First-principles data

## Ag2InS2I [Pnma]
r2SCAN+rVV10, an upper bound results
polarisation reversal barrier: 0.0 meV/atom